Simulation summary

* SiMe2(NMe2)2 adsorbed on fluorinated α-Al2O3(0001), with 15.3 bridging F per nm², molecular adsorption, coverage 0.73 nm⁻²: r2SCAN+rVV10 shortest nonbonded distance from adsorbate H to surface F 2.47 Å, largest change in Si-N bond length on adsorption 0.025 Å, largest change in C-N bond length on adsorption 0.010 Å